We ran r²SCAN+U on monoclinic MnRhSbO6 (C2/c, #15) and found that its minimum Rh–O interatomic distance is 1.96 Å, its minimum Mn–O interatomic distance is 1.98 Å and its minimum Sb–O interatomic distance is 1.98 Å.